DFT results

crystal	functional	remark	result
glassy Ti0.46Ge0.33Ta0.21Ox	r2SCAN+rVV10	a learned potential made the glass	material density 4.69 g/cm3
glassy Si-Al-O-N (cation ratio Si:Al = 76:24, N/(N+O) = 0.72)	r2SCAN+rVV10	a learned potential made the glass	material density 2.958 g/cm3; modulus of elasticity 199.264 GPa; average coordination number of the cations 4.036; mean bond length ⟨d⟩ 1.752 Å; formation energy -1.594 eV atom⁻¹
a-Fe–Ta–P (62 at.% Fe, 13 at.% Ta and 25 at.% P)	r²SCAN	a learned potential made the glass	material density 8.721 g/cm3; average coordination number 11.94; mean bond length ⟨d⟩ 2.610 Å; formation energy -0.197 eV atom⁻¹
glassy Si0.54Sr0.4Al0.06Ox	r2SCAN+rVV10	a learned potential made the glass	material density 3.429 g/cm3; modulus of elasticity 63.168 GPa; average coordination number of the cations 5.159; mean bond length ⟨d⟩ 2.146 Å; formation energy -3.178 eV atom⁻¹
glassy Al0.36Si0.3Hf0.27Ti0.07Ox	r2SCAN+rVV10	a learned potential made the glass	material density 4.631 g/cm3; modulus of elasticity 102.606 GPa; average coordination number of the cations 4.759; mean bond length ⟨d⟩ 1.859 Å; formation energy -3.247 eV atom⁻¹
glassy Al0.59P0.23Si0.18Ox	r2SCAN+rVV10	a learned potential made the glass	material density 2.73 g/cm3
glassy Y0.54Si0.27Ti0.12Hf0.07Ox	r2SCAN+rVV10	a learned potential made the glass	material density 4.72 g/cm3
amorphous Si62Y38 oxynitride with 7% N	a learned potential	-	mass density ρm 3.519 g/cm3; number density 73.791 atoms/nm³; average coordination number of the cations 4.975
glassy Hf-O-N (N/(N+O) = 0.43)	r2SCAN+rVV10	a learned potential made the glass	material density 10.0 g/cm3
a-Cu–W–B (71 at.% Cu, 15 at.% W and 14 at.% B)	r²SCAN	a learned potential made the glass	material density 10.540 g/cm3; average coordination number 11.88; mean bond length ⟨d⟩ 2.525 Å; formation energy 0.192 eV atom⁻¹
glassy In0.65Mg0.14Ge0.13Zn0.08Ox	r2SCAN+rVV10	a learned potential made the glass	material density 6.076 g/cm3; modulus of elasticity 101.257 GPa; average coordination number of the cations 5.258; mean bond length ⟨d⟩ 2.089 Å; formation energy -1.896 eV atom⁻¹
amorphous As23In7S70	r2SCAN+rVV10	a learned potential made the glass	material density 2.99 g/cm3
glassy Ge–As–Se (10 at.% Ge, 31 at.% As and 59 at.% Se)	r2SCAN+rVV10	a learned potential made the glass	material density 4.397 g/cm3; modulus of elasticity 16.010 GPa; average coordination number 2.510; mean bond length ⟨d⟩ 2.418 Å; formation energy -0.085 eV atom⁻¹
glassy TaAlOx (Ta:Al = 94:6)	r2SCAN+rVV10	a learned potential made the glass	material density 7.32 g/cm3
a-Fe–Co–Ni–P (48 at.% Fe, 22 at.% Co, 19 at.% Ni and 11 at.% P)	r²SCAN	a learned potential made the glass	material density 7.82 g/cm3
glassy Ta0.64Ba0.36Ox	r2SCAN+rVV10	a learned potential made the glass	material density 6.88 g/cm3